- Mg3Zn5Se4Te4 (Pm), Sb substituting for Te (site 3 of 4), 1 in 8: DFT (r2SCAN) cell parameter a 10.21 Å, b 4.158 Å, lattice constant c 10.22 Å, mean distance between the dopant and its 4 nearest neighbours 2.647 Å, per-atom volume change ΔV/V_0 -0.247 %